Calculated properties

Q: What does a photodiode's simulation (drift-diffusion, with HSE06's gap and AMSET on r²SCAN's bands) give for Zn<sub>2</sub>GeS<sub>4</sub> (I-4, #82) (wavelength: 580, thickness: 500, diameter: 5, bias: 0, gap: HSE06, bands: semilocal)?
A: The QE at 580 nm is 0.00 % and the bandwidth-efficiency product is 0.00 GHz.